| formula | case | functional | principal ¹³C hyperfine coupling constant of smallest magnitude [MHz] | ¹³C hyperfine tensor eigenvalue with the second-largest absolute value [MHz] | largest-magnitude principal component of the carbon-13 HFC tensor [MHz] | core polarisation term of the ¹³C isotropic HFCC [MHz] |
|---|---|---|---|---|---|---|
| 4H-CSi | carbon self-interstitial paired with a phosphorus substitutional on silicon, 4H polytype, charge 0, spin 1/2, on the hexagonal site of Si, about Cs symmetry, nucleus: C with 1 C at 1.40 Å and 3 Si at 1.83 to 1.88 Å, 1.4 Å from the atom with the most spin | HSE06 | -15.7 | -18.2 | 19.7 | -12.1 |